{"formula": "HfB2", "sg": "P6/mmm", "case": "Be in solid solution, rich limits set by the pure elements or spontaneous vacancies, ignoring other compounds", "xc": "r²SCAN", "remark": "this method missed its lab check; may not be converged with the cell's size; this route is in doubt", "equilibrium E_a for Hf-vacancy-assisted diffusion from the ground-state site, Hf-rich [eV]": 14.57, "activation energy for Hf-vacancy-mediated diffusion at equilibrium under B-rich conditions, referenced to the most stable site [eV]": 6.54}
{"formula": "HfC", "sg": "Fm-3m", "case": "dissolved Sc, rich limits set by the pure elements or spontaneous vacancies, ignoring other compounds", "xc": "RPBE on r2SCAN geometries", "remark": "the same calculation in r2SCAN missed its lab check; this route is in doubt", "equilibrium E_a for Hf-vacancy-assisted diffusion from the ground-state site, Hf-rich [eV]": 12.13, "activation energy for Hf-vacancy-mediated diffusion at equilibrium under C-rich conditions, referenced to the most stable site [eV]": 11.01}